{"compound": "BaAs2", "space_group": "No. 7", "system": "selenium atom occupying an arsenic lattice site, 2a (0.72, 0.15, 0.25), allowed μ_i giving the lowest defect ΔH_f", "method": "r2SCAN+rVV10 with HSE06 band edges", "remark": "further charges may be stable", "charge-state +1 formation energy (E_F at the VB maximum) [eV]": 1.39}